First-principles data

cubic W in Im-3m, #229 / RPBE / atomisation energy per atom 7.65 eV per atom; vs measured: cohesive energy = 8.9 eV per atom (0 K)